DFT results

| Compound | Symmetry | Method | Result |
|---|---|---|---|
| Ag2MgGeTe4 | I-42m, No. 121 | HSE06 | calculated E_g^dir 0.81 eV |
| Ra2Ac2O5 | Cmce, No. 64 | HSE06 | calculated band gap 4.5 eV |
| ordered SbTe0.5S2.5 | P21/m, No. 11 | r2SCAN+rVV10 | ρ_calc 3.93 g/cm³; E_compound − E_competing phases 52 meV atom⁻¹; cohesive energy 3.08 eV/atom |
| Sr7MnRu8F48 | P1, No. 1 | r²SCAN | ρ_calc 4.77 g/cm³; E_compound − E_competing phases 18 meV atom⁻¹; cohesive energy 4.49 eV/atom |